When Sr3RhN3 [P63/m] is calculated with HISS (remark: doubtful), the calculated band gap is 0.7 eV.

When the (100) face of TaMo6 [I4/mmm] (4.7 Å thick film) is calculated with HISS, the work function is 3.6 eV.

We ran HSE06 on a slab cut parallel to the (11-20) plane of BaAg2Al (thickness ≈ 11 Å, indices referred to the ordered cell, Au substituted for the outermost Ag) and found that its density of states within about 0.2 eV of the Fermi level is 0.603 states/eV per atom.

We ran LDA on Mn2Ge [P63/mmc] and found that its magnetic moment is 1.1 μB per atom.

When a slab cut parallel to the (100) plane of YIr2P2 (thickness ≈ 8 Å, indices referred to the ordered cell, Rh substituted for the outermost Ir) is calculated with PBEsol+DMFT, the largest lasting moment of a d shell in the paramagnet is 0.053 μB, the largest instantaneous moment of a d shell is 1.172 μB and the mass enhancement of the quasiparticles is 1.012.

When the (110) face of strontium pyrotantalate (Sr2Ta2O7) [C2/m] (11.2 Å thick film) is calculated with HSE06, the calculated smallest direct gap is 5.472 eV. As measured, bulk Sr2Ta2O7 (Cmcm) has a band gap of 4.5 eV.

We ran BEEF-vdW on Pt_Ni (next to 8 Al and 6 Ni) in RuNi3Al4 [P4/mmm] (1 out of 12) and found that its density of states within about 0.4 eV of the Fermi level is 0.426 states/eV per atom.

We ran HSE06 on zinc orthosilicate-II and found that its calculated widest gap near the Fermi level is 4.687 eV and its calculated gap between filled and empty levels is 4.687 eV. As measured, Zn2SiO4 (willemite, R-3) has a band gap of 5.4 eV.

We ran optB88-vdW on Pt2AgGa2 [P4/mbm] and found that its density of states within about 0.2 eV of the Fermi level is 0.224 states/eV per atom.

When neutral v_Mn (next to 4 Nb and 4 Ti) in Ti2NbMn3 [P4/mmm] (24-atom simulation cell) is calculated with vdW-DF, the density of states within about 0.4 eV of the Fermi level is 0.957 states/eV per atom, the spin polarisation near the Fermi level is -31.58 %, the net spin moment of the cell is 5.549 μB and the largest spin moment on one atom is 1.952 μB.

We ran HSE06 on Ru5Rh [Cm] (remark: doubtful: it includes the strain energy of another functional's geometry) and found that its formation energy is 0.0 eV per atom.

We ran HSE06 on Pb5SnSe6 [P2/m] and found that its density is 7.771 g/cm³, its mean distance to the nearest neighbour is 3.059 Å, its lattice constant a is 7.527 Å, its lattice constant b is 4.343 Å, its lattice constant c is 10.64 Å and its β of the conventional cell is 90.00 °.

When Mn_Fe in Sr2FeNiO6 [Fm-3m] (1 out of 4) is calculated with HSE06 (remark: doubtful), the spin polarisation near the Fermi level is 58.98 % and the net spin moment of the cell is 15 μB.

When neutral v_W (site 2 of 3) in Ti2W3C2N3 [P3m1] (40-atom supercell, referenced to the pure elements) is calculated with BLYP (remark: doubtful: it includes the strain energy of another functional's geometry), the formation energy is 2.4 eV.

When the (11-20) surface of K2AgCoH6 [P-3m1] (11.2 Å film) is calculated with BLYP, the ionization energy is 3.3 eV.

When P_Si (site 4 of 4) in WSi4C5 [R3m] (1 out of 16) is calculated with r2SCAN, the lattice constant a is 3.073 Å, the lattice constant c is 39.61 Å, the mean distance from the doped site to its 4 nearest neighbours is 1.828 Å and the change in volume per atom is -0.688 %.

We ran r2SCAN on LaFCl2 [Cmcm] (remark: doubtful) and found that its electron effective mass is 9.21 electron masses.

We ran MS-PBEl on neutral H_i in MnGeCl4 [C2/m] (36-atom simulation cell) and found that its net spin moment of the cell is 29 μB and its largest spin moment on one atom is 4.485 μB.

We ran r2SCAN+SOC on ScInTe2 [R3m] (remark: doubtful: the average over energy may be far from the value at the Fermi level itself, and can even change the other way) and found that its density of states within about 0.4 eV of the Fermi level is 0.234 states/eV per atom.

We ran r2SCAN on Al_Zn (site 3 of 3) in Mg3Cd2Zn3O8 [Pm] (1 out of 6) and found that its lattice constant a is 5.697 Å, its lattice constant b is 3.305 Å, its lattice constant c is 10.82 Å, its mean distance from the doped site to its 4 nearest neighbours is 1.809 Å and its change in volume per atom is -0.861 %.

We ran r2SCAN on the (010) face of Tl2Cu2HfSe4 [C2/m] (5.8 Å thick film) and found that its electron affinity is 3.6 eV.

We ran r2SCAN+SOC on the (001) face of Ba2Mg2ScBi4 [C2/m] (21.6 Å thick film) and found that its work function is 2.4 eV.

When a sheet of Bi3Sb3S4Te5 [P1] (2 layers) is calculated with sX-LDA, the calculated band gap is 0.5 eV.

When neutral v_P (site 1 of 2) in InGaPAs [P2] (24-atom simulation cell) is calculated with LDA (remark: doubtful: the moment doesn't fit the electron count, so bands are partly filled on this k-mesh), the net spin moment of the cell is 0.565 μB and the largest spin moment on one atom is 0.071 μB.